Calculated properties

When a substitutional Ga impurity at the Ge site in GeNb₂O₆ (space group Cc) is calculated with r²SCAN with HSE06 band edges, the unpaired-electron count n_unp at a net charge of +1 is 0.00, the unpaired-electron count n_unp at a net charge of 0 is 1 and the unpaired-electron count n_unp at a net charge of -1 is 0.00.
We ran r²SCAN+rVV10 on the (110) face of MgCa₃Te₄ (space group P4/mmm) (top layer MgCa3Te4, then MgCa3Te4) and found that its azimuthally averaged tensile surface stress is 0.7 N/m.
We ran r2SCAN meta-GGA on the (100) face of Pd₅B₂ (space group C2/c) (top layer Pd, then B) and found that its E_surf is 1.65 J/m².
When interstitial O paired with a substitutional P impurity at the Si site in beta-trisilicon tetranitride is calculated with HSE06 hybrid DFT (remark: the host may rearrange around P_Si–O_i(-3); some electrons of P_Si(-3) may be the host's own; the host may rearrange around O_i(-2)), the E_bind (energy released on pairing) for Fermi level at the conduction band minimum is -1.41 eV.
We ran r²SCAN with HSE06 band edges on an O self-interstitial in Zr₃HfO₈ (space group I4̄2m) (in the growth that favours it most) (remark: further charges may be stable) and found that its ΔHf (EF = E_VBM + Eg/2) is 1.66 eV.
We ran r2SCAN meta-GGA on the (100) face of cubic strontium iron molybdenum oxide (top layer Sr₂O₂, then FeMoO₄ and, on the other side, top layer FeMoO₄, then Sr₂O₂) and found that its mean specific surface energy is 1.21 J/m² and its average isotropic surface stress (positive = tensile) is 2.0 N/m.
We ran HSE06 hybrid DFT on S on As's site in Sr3Si2As4 (space group C2/c) (site 8f at 0.24 0.43 0.25) and found that its charge-state transition level (+/0) referenced to the VBM is 1.47 eV and its charge-state transition level (+/0) under the CBM is 0.03 eV.
We ran HSE06 hybrid DFT on the (101̄2) face of NiMnSe₂O₈ (space group P3̄m1) (top layer O, then 2 O, from the bulk band edges) and found that its E_vac − E_VBM is 8.86 eV.
We ran r2SCAN meta-GGA on a random alloy of InₓMo₁₋ₓN (x = 0.875) (space group P6₃mc) and found that its V/N is 15.5 Å³ per atom.
When a Mg vacancy in antifluorite dimagnesium silicide is calculated with HSE06 hybrid DFT, the charge-state transition level (0/-) referenced to the VBM is 0.03 eV, the charge-state transition level (0/-) under the CBM is 0.54 eV, the charge-state transition level (-/2-) referenced to the VBM is 0.10 eV and the charge-state transition level (-/2-) under the CBM is 0.46 eV.
We ran r²SCAN with HSE06 band edges on interstitial H in Y₂O₄ (space group C2/m) (in equilibrium with the phases into which the crystal would decompose) (remark: further charges may be stable) and found that its ΔHf (EF = E_VBM + Eg/2) is 1.37 eV.
When Fe₃LaBa₂O₉ (space group P3̄m1) is calculated with r2SCAN meta-GGA, the E above hull is 22 meV atom⁻¹, the E_coh is 5.59 eV atom⁻¹ and the mass density is 6.63 g/cm³.